| Crystal | Symmetry | Functional | Vibrational free energy (50 K) [meV/atom] | Vibrational free energy (100 K) [meV/atom] | Vibrational free energy (200 K) [meV/atom] | Vibrational free energy (298 K) [meV/atom] | Vibrational free energy (600 K) [meV/atom] | Vibrational free energy (1000 K) [meV/atom] |
|---|---|---|---|---|---|---|---|---|
| orthorhombic KBeF₃ | P2₁2₁2₁ | r²SCAN | 64 | 61 | 47 | 26 | -77 | -268 |
| CdAs2 | P41212 | r2SCAN+rVV10 | 27 | 21 | -3 | -38 | -187 | -446 |
| orthorhombic YPd₂Ga | Pnma | r²SCAN | 24 | 19 | -5 | -40 | -192 | -453 |
| monoclinic PtGeS₃ | C2/m | r2SCAN+rVV10 | 44 | 41 | 26 | 1 | -114 | -326 |
| orthorhombic SrFe₂OS₂ | Pmmn | r²SCAN | 42 | 39 | 24 | -1 | -118 | -332 |
| corundum-type Mg₄Nb₂O₉ | - | r²SCAN | 73 | 72 | 66 | 53 | -22 | -175 |
| trigonal Bi₈Se₇ | P-3m1 | r2SCAN+rVV10 | 15 | 7 | -26 | -70 | -251 | -551 |
| trigonal Tb₂O₂S | P-3m1 | r²SCAN | 50 | 48 | 36 | 15 | -88 | -283 |
| tetragonal Ag₂SO₄ | I-42m | r²SCAN | 71 | 66 | 48 | 23 | -90 | -294 |
| rhombohedral AsI₃ | R-3 | r2SCAN+rVV10 | 14 | 4 | -31 | -78 | -266 | -576 |
| Zn4OS3 | P-43m | r²SCAN | 43 | 40 | 25 | 1 | -114 | -325 |
| NiFe2(PO4)2 | P21/c | r2SCAN+U | 86 | 85 | 77 | 64 | -11 | -163 |